DFT results

Calculations on the Y–Zr complex (YHf–ZrHf) in monoclinic HfO₂ (charge -1, atom: O with 1 Zr at 1.99 Å, 1 Hf at 2.08 Å and 1 Y at 2.17 Å, 2.0 Å from the defect) with r2SCAN meta-GGA yield a ground-state Bader charge of O of -1.31 e and a Δq_Bader(O) relative to the pristine bulk of -0.02 e.